First-principles data

compound & system & method & remark & initial-state In 1s binding-energy shift (relative to its element's mean in the defect-free film) [eV] & initial-state In 1s binding-energy shift (relative to the same atom without the defect) [eV] \\
\hline
amorphous In-Ga oxide (In:Ga = 3:1) & In atom (bonded to 5 O; to 6 O without the defect; 2.24 Å from the defect) at an O vacancy holding one H (charge -1; as H on metal; the missing O was bonded to 4 In; nearest metals In at 1.7 Å, In at 2.3 Å, In at 2.4 Å, In at 2.7 Å and In at 3.2 Å) & r²SCAN & not checked against measurements; a learned potential made the glass; it may ionize in a larger cell; metals trap two of the electrons, and in HSE06 such forms are almost never as stable as charge +1; without the cell's charged background, about 0.2 eV higher per unit of positive charge; with the core hole its sign may differ & -0.35 & 0.23 \\
amorphous In-Zn oxide (In:Zn = 1:2) & In atom (bonded to 5 O; 3.67 Å from the defect) at interstitial H (charge +1; as a hydroxyl; nearest metals Zn at 2.2 Å, In at 2.5 Å, In at 2.7 Å, Zn at 2.8 Å and Zn at 2.9 Å) & r²SCAN & not checked against measurements; a learned potential made the glass; without the cell's charged background, about 0.2 eV higher per unit of positive charge; with the core hole its sign may differ & 0.17 & -0.10 \\
indium gallium oxide (amorphous, 2 In per 1 Ga) & In atom (bonded to 5 O; 3.95 Å from the defect) at interstitial H (charge +1; as a hydroxyl; nearest metals In at 2.4 Å, In at 2.4 Å, In at 2.7 Å, Ga at 2.7 Å and Ga at 2.9 Å) & r²SCAN & not checked against measurements; a learned potential made the glass; without the cell's charged background, about 0.2 eV higher per unit of positive charge; with the core hole its sign may differ & -0.13 & 0.00 \\
indium zinc oxide (amorphous, 5 In per 1 Zn) & In atom (bonded to 5 O; 2.87 Å from the defect) at interstitial H (charge +1; as a hydroxyl; nearest metals In at 2.6 Å, In at 2.7 Å, In at 2.8 Å, In at 2.9 Å and In at 3.0 Å) & r²SCAN & not checked against measurements; a learned potential made the glass; without the cell's charged background, about 0.2 eV higher per unit of positive charge; with the core hole its sign may differ & -0.14 & -0.03 \\